First-principles data

At the GGA-PBEsol level, ordered Zr0.5Ti0.5Si (Pmn21) shows an average DOS within approximately ±0.4 eV of the Fermi level of 0.367 states/eV per atom.
At the GGA-PBE level, a V(C) (q = 0) center (site 2 of 2) in C2NTa6 (P312) (supercell of 27 atoms) shows an average DOS within approximately ±0.4 eV of the Fermi level of 0.371 states/eV per atom.
At the LAK level, a Sc(Lu) center in CsCl-type IrLu (Sc doping level: 25%) (remark: doubtful) shows an average DOS within approximately ±0.4 eV of the Fermi level of 0.367 states/eV per atom.
At the LAK level, a Bi(Te) center (next to 2 Mo and 1 Re) in MoReS2Te2 (Imm2) (Bi doping level: 12.5%) (remark: doubtful: the average over energy may be far from the value at the Fermi level itself, and can even change the other way) shows an average DOS within approximately ±0.4 eV of the Fermi level of 0.303 states/eV per atom.
According to PW91, a Mg(Ag) center in Ag2O4SnZn (P-3m1) (Mg doping level: 12.5%) (remark: doubtful: the average over energy may be far from the value at the Fermi level itself, and can even change the other way) has an average DOS within approximately ±0.4 eV of the Fermi level of 0.402 states/eV per atom.
According to GGA-PBEsol, a Pt(Pd) center in face-centered cubic Pd (on 1 of 27 sublattice sites) (remark: doubtful) has an average DOS within approximately ±0.4 eV of the Fermi level of 1.647 states/eV per atom.
At the GGA-PBEsol level, a Sb(Cu) center in CuRh2S4 (I41/amd) (on 1 of 4 sublattice sites) (remark: doubtful) shows an average DOS within approximately ±0.4 eV of the Fermi level of 0.334 states/eV per atom.
According to DFT-LDA, an As(Se) center in MoS3SeTa (P3m1) (on 1 of 4 sublattice sites) (remark: doubtful) has an average DOS within approximately ±0.4 eV of the Fermi level of 0.501 states/eV per atom.